First-principles data

Q: What does LDA give for SnZn3SSe3 (Pmm2)?
A: The theoretical minimum direct band gap is 1.142 eV.

Task: estimate the HISS result for Ca2IrInN (P4/mmm).
Answer: volume 20 Å^3/atom

Q: What does GW (G₀W₀@r2SCAN) give for Sc3Al2N5 (R-3m)?
A: The theoretical minimum direct band gap is 2.779 eV.

Q: What does r2SCAN+SOC give for AuRh (P-6m2) (on the lattice of IrRh)?
A: The N(E) within ~0.2 eV of EF is 1.201 states/eV per atom, the maximum atom-resolved spin moment is 0.627 μB and the largest magnitude of the atomic orbital moment μL is 0.026 μB.

Q: What does rev-vdW-DF2 give for ZrPt3S8 (P-3m1) (remark: doubtful)?
A: The hole conductivity effective mass (directional harmonic mean) is 2.127 m₀.

Task: estimate the LDA result for NiCo3Si4 (R3).
Answer: N(E) within ~0.2 eV of EF 0.390 states/eV per atom

Task: estimate the LDA result for Cs2KIn2I5 (C2/m).
Answer: volume 44 Å^3/atom

Q: What does r2SCAN give for Cd4SeTe3 (I-42m)?
A: The volume is 34 Å^3/atom.

Task: estimate the r2SCAN result for zinc gallium telluride (ZnGa2Te4) (P-42m).
Answer: volume 31 Å^3/atom

Q: What does WC give for Sr2TiSnO6 (C2/m)?
A: The theoretical bandgap energy is 3.1 eV.

Q: What does PBEsol give for Zr3Ir6Fe2Co (C2/m)?
A: The lowest zone-center optical phonon frequency (negative if imaginary) is 82.98 1/cm.

Task: estimate the PET-MAD-S 1.6+D3(BJ) (machine-learned potential) result for Ba3CaTa2O9 (P-3m1).
Answer: volume 15 Å^3/atom

Task: estimate the PET-MAD-S 1.6 (machine-learned potential) result for SrIrCuZn (R3m).
Answer: ΔEf -0.3 eV/atom

Q: What does OFR2 give for Pt5InP (P4/mmm)?
A: The volume is 16 Å^3/atom.

Task: estimate the r2SCAN result for ScNi5 (F-43m) (+1.6% biaxial strain in the (111) plane).
Answer: unit-cell parameter a 6.655 angstrom, D_calc 7.630 g cm⁻³, average nearest-neighbour interatomic distance 2.451 angstrom, smallest first-neighbour distance of scandium 2.741 angstrom, longest Sc bond length in the first coordination shell 2.898 angstrom and strain along the (111) plane normal -1.215 %

Task: estimate the WC result for Ca4SeTe3 (Cmmm).
Answer: ΔEf -1.8 eV/atom

Q: What does HSEsol give for Fe2AsPTe2 (P-1)?
A: The volume is 16 Å^3/atom.

Task: estimate the DD-r2SCANH+SOC result for InGaZnO4 (R3m) (-0.75% uniaxial strain along [1-100]).
Answer: theoretical minimum direct band gap 4.003 eV
In experiments on unstrained InGaZnO4 (R-3m), the band gap is 3.5 eV (single crystal).

Task: estimate the vdW-DF-cx result for HfZrTiS6 (P3m1) (remark: doubtful).
Answer: me* 1.00 m₀

Task: estimate the PBEsol result for GaB2P3 (P3m1).
Answer: lowest zone-center optical phonon frequency (negative if imaginary) 104.2 1/cm

Task: estimate the r2SCAN result for Cs5H4F (R-3m).
Answer: ε(0) 9

Q: What does SCAN give for GeSi5C5Sn (P3m1) (-0.8% biaxial strain in the (0001) plane)?
A: The N(E) within ~0.4 eV of EF is 0.107 states/eV per atom.

Task: estimate the LDA result for Pd2AgGa2 (P-3m1).
Answer: ΔEf -0.4 eV/atom

Task: estimate the HSE06+D3(BJ) result for Mo3S2SeTe3 (Cm) (at 4 GPa).
Answer: theoretical bandgap energy 0.9 eV